YPaO4 (I41/amd), +1.5% biaxial strain in the (001) plane / r2SCAN meta-GGA / lowest optical phonon at the zone centre (negative if imaginary) 131.4 cm⁻¹ / mean electronic relative permittivity 5.017 / long-wavelength refractive index (mean over directions) 2.240 / birefringence (extraordinary less ordinary index) 0.028